First-principles data

We ran r2SCAN meta-GGA on TiNb2Sn in No. 216 and found that its ΔHf is -0.20 eV per atom.